Compound  Space group  Method  Density [g/cm³]  Cohesive energy [eV/atom]
Cd3NiCr8S16  Cmc21  DFT (r2SCAN)  4.19  3.93